At the CCSD(T)//ωB97X-D3(BJ) level, the gas-phase dissociative electron attachment e⁻ + InMe2(SiMe3) → InMe2⁻ + SiMe3 (remark: not checked against measurements) shows a minimum energy thermochemically required for the reaction at 0 K of 1.36 eV.